With HSE06, we obtain for a Si vacancy near the interface of SiO2 on 4H-SiC(11-20) (2.3 Å into the 4H-SiC from interface 1, at a site bonded to 4 C) (remark: one site in one model; this method missed its lab check) a vertical transition level for charge -2 to -3 above the VBM of 4H-SiC of 3.50 eV, a lattice relaxation energy following the vertical -2 → -3 transition of 0.40 eV, a vertical transition level for charge -3 to -2 above the VBM of 4H-SiC of 2.66 eV, a lattice relaxation energy following the vertical -3 → -2 transition of 0.44 eV and a configuration coordinate displacement ΔQ for the -2/-3 transition of 1.0 amu^½ Å.